Calculated properties

Q: What does r2SCAN+rVV10 give for restructured pre-fluorinated monoclinic ZrO₂(1̄11) carrying F, following adsorption of 3.0 HF molecules per nm² (1.33 nm² cell) (remark: a rebuilt layer, which a real surface needn't reach; from a provisional projection)?
A: The pre-modification mean ICOHP of the back bonds to Zr that survive, at surface F that becomes bonded to 1 added H is -2.84 eV and the avg. ICOHP (F–Zr back bonds, intact), after modification, surface F bound to 1 added H is -3.37 eV.